Compound & Symmetry & Case & Functional & Remark & Result \\
\hline
polar orthorhombic (Pca21) ZrO2 with Al on 6.25% of the cation sites and W on 3.12% of the cation sites & - & stress-free, one quasi-random Zr29Al2WO64 cell, uniform polarization reversal with oxygen crossing the cation planes, through Pbcm & DFT-LDA & not checked against measurements & ferroelectric switching barrier 128.8 meV per formula unit; energy of the polarization-reversed state with respect to the starting state, for a fixed dopant arrangement 10.2 meV per formula unit; switched charge density along c divided by two (P$_s$) 73.0 μC/cm2 \\
Nb3Al & Pm-3n & free-standing 0.86 nm diameter [110] nanowire, 24 atoms per repeat, as Al6Nb18, 300 K, current along the wire & PBEsol on rescaled r²SCAN geometries & not checked against measurements; functionals differ widely on its moments & G$_{ball}$ 1.71 G₀; ballistic conductance per unit area 0.235 ×10¹⁵ S/m²; ballistic conductance per area normalized to the bulk value 0.236; CRTA conductivity divided by the bulk value at identical τ 0.0976; fraction of the ballistic conductance carried by the more conductive spin channel 50 % \\
a-InGaZnO (In:Ga:Zn = 10:1:1) & - & In atom (bonded to 6 O; to 5 O without the defect; 3.76 Å from the defect) at interstitial H (charge -1; as H on metal; nearest metals Zn at 1.8 Å, In at 1.9 Å, In at 2.9 Å, In at 3.3 Å and In at 3.4 Å) & DFT (r2SCAN) & such values missed their lab check, which had only other elements; a learned potential made the glass; the structure isn't a minimum in HSE06; usually not the lowest form at this charge & C_Q(¹¹⁵In) 172 MHz; asymmetry parameter of the nuclear quadrupole interaction 0.89 \\
interstitial H in amorphous In-W oxide (In:W = 14:1) & - & - & HISS & a learned potential made the glass; the activation energy is too high, to judge by measurements on In-Ga-Zn oxides & standard deviation over samples of the barrier to long-range migration out of the deepest site, charge state +1 0.20 eV \\
hydroxylated α-cristobalite SiO$_2$(101) with 4.9 single silanols per nm² & - & reaction O-Co(C5H5)* + NH3 → O-Co(NH2)* + CpH (co-reactant's ligand exchange; following O-H* + CoCp2 → O-Co(C5H5)* + CpH; the grafted Co is bonded to one O and one OH of the surface), 1.63 nm² slab cell & ωB97M-V//r²SCAN+rVV10 & r2SCAN+rVV10 missed its lab check on barriers; a spin crossing wasn't calculated; the reference surface isn't in its lowest form & activation energy from the adsorbed state 2.04 eV; ΔE‡_rev (adsorbed products) 0.30 eV; overall energy barrier including desorption (largest rise from any state to a later one) 2.23 eV \\
atomic H on Al-terminated RuAl(100) with 16.1 H per nm² preadsorbed & - & simulation cell of 1.61 nm² in the surface plane & rev-vdW-DF2 & this method missed its lab check on clean surfaces; the layer rearranges into a higher form than its reference, and a lower one may exist; the clean surface's cell may differ in width & coverage-induced change in adsorption energy from the clean surface (positive if weaker) -0.08 eV \\
short-circuited TaC(111)/Zn$_{0.67}$Mg$_{0.33}$O(0001)/TaC(111) capacitor with a wurtzite film and Ta-terminated electrodes & - & 8 cation monolayers, zigzag-chain minority-cation order, rs-TaC epitaxially strained to the film, single-domain state & r²SCAN+rVV10 & not checked against measurements; an interface reacted; a band edge is near the Fermi level in r2SCAN+rVV10, so carriers may spill into the film & out-of-plane electric field in the film (negative when opposite to the polarization) -1.7 MV/cm \\
MgZnO$_2$ in space group Pmc2₁ doped to 1.3×10²¹ cm⁻³ with Sb on the Zn sublattice (6.25% of sites) & - & chemically ordered alloy, supercell of neutral dopants, lattice constants from undoped r2SCAN, m dopant site, SOC not included & TASK on r²SCAN geometries & not checked against measurements; another form is close in energy, and other methods may prefer it; dopant states pin the Fermi level, so the carrier count is an estimate & mean energy of the second-lowest Sb p level in the conduction band (above the valence band edge) 5.98 eV; bottom of the second-lowest Sb p level in the conduction band (above the valence band edge) 5.72 eV; top of the second-lowest Sb p level in the conduction band (above the valence band edge) 6.26 eV; filling of the second-lowest Sb p level in the conduction band 0.0 %; share on Sb of the second-lowest Sb p level in the conduction band 34 % \\
wurtzite GaN & P63mc & Mn on Ga's site next to Sn on Ga's site, charge 0, spin 5/2, about C1 symmetry, nucleus: Ga with 4 N at 1.90 to 1.96 Å, 3.17 Å from the atom with the most spin, mean of 2 alike & PBEsol on HSE06 geometries & - & C$_Q$(⁶⁹Ga) -10.2 MHz; net spin within the atom's Voronoi cell 0.013 electrons \\
amorphous MgSiO3 & - & one triplet O2 molecule, at one cell's lowest site, centred 2.73 Å from the nearest atom of the undisturbed glass, closest contact O to Mg 2.68 Å & r²SCAN on r²SCAN+rVV10 geometries & not checked against measurements; a learned potential made the glass; the search can miss sites where the gas takes an electron or reacts & incorporation energy relative to the isolated gas species (negative if bound) -0.04 eV \\
O interstitial near the SiO$_2$/4H-SiC(11$\bar{2}$0) interface & - & 7.4 Å into the 4H-SiC from interface 2, bonded to 1 C + 1 Si at charge 0, bonded to 4 Si at charge -2, Fermi level at the VBM of 4H-SiC, against O2 molecules & hybrid DFT (HSE06) & one site in one model; not checked against measurements & E^f (q = 0) 1.03 eV; E^f (q = -1) 4.54 eV; E^f (q = -2) 6.24 eV \\
an O vacancy with added 2 F near the interface of orthorhombic Hf0.5Zr0.5O2(100) on amorphous Al2O3 & - & 0.0 Å into the amorphous Al2O3 from interface 1 & DFT (r2SCAN) & one site in one model; a metastable level in HSE06; the glass itself may hold the carrier; includes a wider rearrangement of the stack; involves a charge at which the stack's own anions bond to each other; the same calculation in HSE06 missed its lab check & trap level E$_t$(+2/+1) referenced to E$_V$ of orthorhombic Hf$_{0.5}$Zr$_{0.5}$O$_2$ 0.71 eV \\
(0001) face of β-Si$_3$N$_4$ carrying 6.0 Si–H and 6.0 NH per nm² & - & etch step (*N)2(*NH)SiH + HF(g) + NH3(g) → (*N)2SiHF···*NH2 + NH3(g) (HF adding across the Si-N back bond (to *NH), with NH3 as the proton's relay), periodic slab with a lateral area of 1.50 nm² & HSE06-D3(BJ)//r²SCAN+rVV10 & - & lowest unoccupied energy level of the slab relative to vacuum after the reaction step and removal of any gaseous product -1.06 eV \\
reactant complex (RC) of the protolysis RhClF$_2$(g) + HF(g) → RhF$_3$(g) + HCl(g) & - & S = 1 & PBE0-D3(BJ)//ωB97X-D3(BJ) & not checked against measurements & H(298 K) − ΣH(free reactants, 298 K) -47.4 kJ mol⁻¹ \\
amorphous InGaZnO$_4$ with 6.9 OH/nm² & - & band of the O-H stretch of weakly hydrogen-bonded OH bonded to Ga and In (one mode per cell) at the reacting site before the step O-H* + O-Si(SiCl3)Cl2* → (O)2Si(SiCl3)Cl* + HCl (earlier: Si2Cl6 binds at O-H and loses Cl as HCl; SiCl3 = trichlorosilyl), lateral cell size 1.2 nm² & rev-vdW-DF2 & such values missed their lab check in r2SCAN+rVV10; one small patch, and a learned potential made the glass & vibrational frequency in the harmonic approximation 3583 cm⁻¹ \\
a single B adatom on Au(100) & - & - & transition-state theory on PBEsol & the same calculation in r2SCAN+rVV10 missed its lab check on barriers; the saddle lies beneath the surface; the prefactor is assumed, and may be tenfold off & single-path hopping rate in the most favorable direction at 25 °C 0.0016 s⁻¹; single-path hopping rate in the most favorable direction at 100 °C 2.7 s⁻¹; single-path hopping rate in the most favorable direction at 250 °C 14000 s⁻¹; single-path hopping rate in the most favorable direction at 400 °C 1.7e+06 s⁻¹ \\
rutile GeO$_2$:Ti (P42/mnm) with Ti_Ge on 4.17% of Ge sites, 1.5×10²¹ cm⁻³ & - & periodic neutral impurities, r2SCAN lattice of the undoped host, spin-orbit coupling neglected & TASK on r²SCAN geometries & not checked against measurements & doped-to-undoped conduction band velocity ratio at the filling level for one electron per dopant, corrected for supercell band folding 0.94; spectral weight of the unfolded conduction band at the level corresponding to one electron per dopant 94 %; relative Ti weight in conduction-band states at the one-electron-per-dopant filling level 1.1 %; projected weight of the undoped conduction band on the atom to be replaced, at the level one electron per dopant would reach 2.4 % \\
amorphous silicon oxycarbide with 9% C and without H, containing one interstitial Ni atom & - & q = -1, midgap Fermi level, mean over the most stable site in each supercell & DFT (r2SCAN) & not checked against measurements; the glass is a bond-switching model & dissolution energy relative to bulk Ni 2.95 eV; solution energy (atomic Ni reference) -1.64 eV \\
C-doped BAs (F-43m, 6.25% of B sites substituted, 2.3×10²¹ cm⁻³) & - & periodic neutral impurities, r2SCAN lattice of the undoped host, spin-orbit coupling neglected & DFT (r2SCAN) & the same calculation in HSE06 missed its lab check & computed E$_g$(doped) − E$_g$(undoped), taken between host-like band edges -0.083 eV \\
the aqueous conversion of [Au(C10H13N2O8)(OH)]⁻ (distorted square pyramidal, singlet, ligand bound by 2 amine N and 2 carboxyl O, protonated at carboxyl O) to [Au(C10H13N2O8)(OH)]⁻ (square planar, singlet, ligand bound by 2 amine N and 1 carboxyl O, protonated at carboxyl O) & - & ligand, in any protonation state: ethylenediaminetetraacetate & LC-ωPBE-D3(BJ)/SMD//B3LYP-D4 with no outer waters & not checked against measurements & ΔG⦵ at 25 °C 6.8 kJ mol⁻¹ \\
Sc/H co-substituted polar orthorhombic Hf$_{0.5}$Zr$_{0.5}$O$_2$, Sc at 3.12% of the cation sublattice and H at 1.56% of the anion sublattice & - & unstressed, one Zr$_{16}$Hf$_{15}$ScO$_{63}$H SQS, uniform polarization inversion, polar → tetragonal → reversed polar & DFT (PBEsol) & the same calculation in r2SCAN+rVV10 missed its lab check; real films switch at far lower fields & intrinsic coercive field from max. dE/dP along the path, forward switching 13.5 MV/cm; intrinsic E$_c$ from the steepest slope of the path (backward) 13.2 MV/cm \\
free-standing (001) slab of polar orthorhombic (Pca21) ZrO$_2$ with 6 cation layers & - & P ∥ c, 1×2 supercell of area 53 Å², 2 OH⁻/H⁺ adsorbate pairs on the +/− polar faces, 1 Be on Zr sites plus 1 V_O, dopants in the first cation layer at the + face & r²SCAN on r²SCAN+rVV10 geometries & not checked against measurements; includes a lasting rearrangement of the host; sensitive to the arrangement of H & ΔE$_{vac}$(doped) − ΔE$_{vac}$(undoped) with ΔE$_{vac}$ taken as positive minus negative polar face 0.20 eV \\
pristine Pt(111) & - & ordered monolayer of the amine C4H11N (R-NH2 → RNH2*, R = butyl) & BEEF-vdW on rev-vdW-DF2 geometries & this kind of calculation missed its lab check & energetically most favorable coverage on a per-molecule basis (out of 3.75, 4.28 and 5) 3.75 molecules/nm² \\
short-circuited metal-insulator-metal stack (metal: Cu(111), insulator: wurtzite Al$_{0.86}$B$_{0.14}$N(0001)) & - & t = 8 cation layers, ordered zigzag chains of minority cations, fcc Cu strained to film, monodomain, abrupt interfaces, layers numbered along +P & r²SCAN+rVV10 & not checked against measurements; the electrode is strained by up to 6.1% & mean Bader charge per cation in cation plane 1 2.38 e; mean Bader charge per cation in cation plane 2 2.38 e; mean Bader charge per cation in cation plane 3 2.38 e; mean Bader charge per cation in cation plane 4 2.38 e; mean Bader charge per cation in cation plane 5 2.38 e; mean Bader charge per cation in cation plane 6 2.38 e \\